crystal & symmetry & system & method & result \\
\hline
chalcopyrite ZnGeN₂ & - & - & r2SCAN meta-GGA & electronic permittivity by r2SCAN 5.62 \\
Ag₂ZnPtO₄ & #162 & temperature: 300, grain: 50 & Boltzmann equation in r2SCAN & mean lattice thermal conductivity at 300 K by the Boltzmann equation in r2SCAN 9.91 W/(m K); lattice thermal conductivity in its worst direction at 300 K by the Boltzmann equation in r2SCAN 9.73 W/(m K); ratio of the best direction's lattice thermal conductivity to the worst's at 300 K by the Boltzmann equation in r2SCAN 1.06; mean width of the phonons, as a share of their frequency, at 300 K by the Boltzmann equation in r2SCAN 1.94 %; share of the lattice thermal conductivity that is tunnelling between modes at 300 K by the Boltzmann equation in r2SCAN 3.39 %; mean lattice thermal conductivity in r2SCAN at 300 K in grains of 50 nm 4.4 W/(m K) \\
YInAl(101̄3) surface & #194 & - & r2SCAN meta-GGA & surface energy 1.0 J/m2 \\
ordered RbBr₀.₅Cl₂.₅ & #11 & - & r2SCAN+rVV10 & density 3.00 g/cm³; energy above competing phases -7 meV/atom; cohesive energy 2.51 eV/atom \\
Zn₂Ga₂O₅ & #44 & - & r2SCAN meta-GGA & net moment 0.0 μB/atom \\
YNiBeB & #63 & - & r2SCAN meta-GGA & energy of formation -0.3 eV/atom \\
LaNi₂P₂(101) surface & #139 & without spin polarization & r2SCAN meta-GGA & surface energy 1.1 J/m2 \\
NaBi₂TaO₆ & #205 & - & r2SCAN meta-GGA & energy of formation -2.0 eV/atom \\
ZnSiSb2 & I-42d & temperature: 600, bands: hse06, carriers: electrons, doping: 19 & strained cells' stresses (r2SCAN) & longitudinal modulus, as AMSET was given it 104 GPa \\
YRh₂In & #225 & - & r2SCAN meta-GGA & shear modulus 59 GPa; Young's modulus 156 GPa \\
ScIr3Si7 & R-3c & - & r2SCAN meta-GGA & net moment 0.0 μB/atom \\
La₂MnO₄ & #138 & - & r2SCAN+U & net moment 0.0 μB/atom \\
HoCoSn & #62 & - & r2SCAN meta-GGA & density 9.20 g/cm³; energy above competing phases 39 meV/atom; states at Fermi level 0.52 per eV per atom \\
pseudowollastonite-type SrGeO₃ & #15 & - & r2SCAN, averaged at 300 K, over all directions & mean hole mass 4.42 mₑ \\
CaAu2O4 & I41/a & - & r2SCANh & computed least direct gap 3.01 eV; computed band gap with spin-orbit coupling 2.84 eV; density 9.15 g/cm³; energy above competing phases -218 meV/atom \\
CdSb₂Br₂ & #166 & - & HSE06 hybrid DFT & computed least direct gap 1.31 eV \\